Calculated properties

[DFT-PBEsol] SiO2(101) (α-cristobalite, 4.9 single silanols/nm²), band of the bend of OH bonded to Si (mixed with the Si-O stretch of OH bonded to Si; motion of the slab's own bonds; the higher in wavenumber of 2 such; 3 modes per cell) at the reacting site before the step O-SiMe3* + Si2Cl6 → O-Si(SiCl3)Cl2* + SiMe3Cl (earlier: SiMe3(NMe2) binds at O-H and loses NMe2 as HNMe2; SiCl3 = trichlorosilyl), 1.6 nm² cell (remark: not checked against measurements): infrared intensity per cell for polarization perpendicular to the surface = 40 km/mol
[DFT-PBEsol] otherwise H-covered Si(001)-2×1, band of the twist of SiH2 bonded to Cl and Sn (one mode per cell) at the reacting site after the step SiH2Cl2(g) → SiH2Cl* + Cl* (at the two atoms of one dimer (bare Si and bare Sn)), 2.4 nm² cell (remark: not checked against measurements; the product may have lower forms): infrared intensity per cell for polarization perpendicular to the surface = 0.3 km/mol
[DFT-PBEsol] hydroxyl-terminated α-Al2O3(0001) (15.3 μ-OH/nm²), band of the bend of OH bonded to two Al (the highest in wavenumber of 3 such; one mode per cell) at the reacting site after the step O-H* + SiPh(OMe)3 → O-SiPh(OMe)2* + MeOH, 1.4 nm² cell (remark: not checked against measurements; the product may have lower forms): infrared intensity per cell for polarization perpendicular to the surface = 1.0 km/mol
[rev-vdW-DF2] hydroxylated m-HfO2(-111) with 2.3 terminal and 2.3 bridging OH groups per nm², band of the symmetric C-H stretch of CH3 bonded to C (mixed with the symmetric C-H stretch of CH2 bonded to two C; one mode per cell) at the reacting site after the step O-H* + Si(nPr)Cl3 → O-Si(nPr)Cl2* + HCl, 1.3 nm² cell (remark: not checked against measurements; the product may have lower forms): infrared intensity per cell for polarization perpendicular to the surface = 5.3 km/mol